DFT results

DFT (r2SCAN) gives Mg3Y6Al2In (Immm, orthorhombic) a mean distance from In to its 8 nearest neighbours of 3.257 Å.
DFT (r2SCAN) gives LaRh2ZnIn2 (Cccm) a mean distance from In to its 8 nearest neighbours of 2.793 Å.